Simulation summary

crystal & case & theory & remark & net Ir growth per cycle (100 °C) [atoms/nm²] & net Ir growth per cycle (200 °C) [atoms/nm²] \\
\hline
thermal ALD of Ir on Ir(111) from Ir(EtCp)(CO)2, then H2O & doses: 10 Pa for 2 s then 100 Pa for 10 s, with 5 s purges & a mean-field microkinetic model on r2SCAN+rVV10//rev-vdW-DF2 (worse than guessing on published processes) & this model missed its lab check; the precursor already loosens a ligand as it lands; the model has no sink for the precursor's carbon, so any that stays limits growth; no growth of Ir, with solid C favoured; that may be false, as this functional puts deposition too far uphill & 0.00 & 0.00 \\